Crystal, System, Method, Remark, Result
"GaN (wurtzite), Cr content 8.33% of cation sites", "zero external stress, random alloy modelled by one Ga44Cr4N48 SQS", HSE06, this method missed its lab check, calculated VBM–CBM gap (counting any defect levels) 1.87 eV
intermediate of the gas-phase ligand exchange Sc(Me-amd)Cp2 + AlH3 → ScH(Me-amd)Cp + AlH2Cp, "singlet, with both the old and the new bonds; Me-amd: N,N'-dimethylacetamidinate", ωB97X-D3(BJ), -, r_Al–C (bond formed during the reaction) 2.13 Å; Mayer bond order of the Al–C bond formed in the reaction 0.79
gas-phase reaction Cu(iPr-amd) + O → Cu(CH3CH(CH2)NC(CH3)NCH(CH3)CH3) + OH, "iPr-amd: N,N'-diisopropylacetamidinate", ωB97X-D3(BJ), -, "ΔS‡ for the triplet channel referenced to the isolated reactants (T = 298 K, p = 1 bar) -143.5 J/(mol K); zero-point vibrational energy (ZPVE) contribution to the enthalpy of activation from the isolated reactants on the triplet surface -9.4 kJ/mol"
amorphous InGaO_x (In/Ga = 1/2), O atom (of those within 4 Å) whose 1s level changes most at an O vacancy holding one H (charge +1), LAK ΔSCF on r2SCAN geometries, "not checked against measurements; a learned potential made the glass; without the cell's charged background, about 0.2 eV higher per unit of positive charge; some sites aren't minima in HSE06; some sites include a lasting rearrangement of the glass", "O 1s XPS binding energy shift from the oxygen average of the defect-free film, mean of the 11 sites coordinated to 1 In and 2 Ga 0.24 eV"
C interstitial near the Al2O3/4H-SiC(0001) interface, "Al2O3/4H-SiC interface #2 (C-face, (000-1)), 4.4 Å on the amorphous Al2O3 side, neighbours 1 Al + 2 O for q = +2 and 3 Al + 1 O for q = -2", TASK, one site in one model; a metastable level in HSE06; includes a wider rearrangement of the stack; not converged with the cell's size; the same calculation in HSE06 missed its lab check, position of the +2/+1 charge transition level relative to the valence-band maximum of 4H-SiC 1.72 eV; position of the +1/0 charge transition level relative to the valence-band maximum of 4H-SiC 0.37 eV
aqueous cleavage of the Si-F bond of Si(OSiH3)3-F (a cluster model of fluorinated SiO2) by H3PO4, "associative pathway, 3 additional explicit waters, etchant concentration 1 mol/L", PBE0-D3(BJ)/SMD//B3LYP-D4, this method missed its lab check, Gibbs energy of the addition intermediate at 25 °C measured from the isolated reactants 38.0 kJ/mol
bilayer of GaSe-type Ga2SSe (Se-Ga-Ga-S from the bottom) on HfS2 in AbC BccB stacking, "sites labeled bottom to top, uppercase for anions and lowercase for cations, strained to the same lattice parameter", optB86b-vdW, not checked against measurements, electrostatic potential offset between vacuum plateaus (top minus bottom) -217.6 mV; frequency of the shearing vibration between rigid layers 11.8 cm⁻¹; rigid-layer breathing mode frequency 29.0 cm⁻¹
MgO (magnesium oxide), "complex formed by Al on the Mg site and Na on the Mg site (AlMg–NaMg), charge 0, atom: Na with 6 O at 2.21 to 2.22 Å, part of the defect", HSE06 ΔSCF on r2SCAN geometries, "such values missed their lab check, which had only other elements", Na 1s XPS chemical shift vs. Na on the Mg site (q = -1) 0.41 eV